Compound  Symmetry  Method  Result
La5Mn2B6  R-3m, no. 166  r2SCAN meta-GGA  magnitude of the B quadrupole coupling constant 0.492 MHz; highest zero-field quadrupole resonance frequency of the B nuclei 0.247 MHz
C10H10LiNO3  C2, no. 5  r²SCAN+rVV10 and r²SCAN  m* (hole polaron) 15 m_0